Simulation summary

Formula & Case & Functional & Remark & Result \\
\hline
Hf in place of one Ru atom 3.0 Å below the Ru(10-10) surface & - & rev-vdW-DF2 & - & height of the hafnium atom over the uppermost atoms of the pristine surface -2.97 angstrom; off-site relaxation distance of hafnium 0.03 angstrom; nearest Hf–Ru separation 2.69 angstrom; Bader charge of the hafnium atom 1.42 e; greatest distance moved by a host atom 0.09 angstrom \\
H$_{3}$PO$_{4}$-mediated Si–N bond breaking with H$_{3}$O⁺ participation in the Si(NH$_{2}$)$_{3}$-NHSiH$_{3}$ cluster model of SiN_x in aqueous media & with 3 extra water molecules treated explicitly, 1 mol L⁻¹ preassembled etchant, via an associative pathway & LC-ωPBE-D3(BJ)/SMD//B3LYP-D4 & this method missed its lab check & ΔG$_{PC}$ relative to isolated reactants (T = 25 °C) -139.1 kJ/mol \\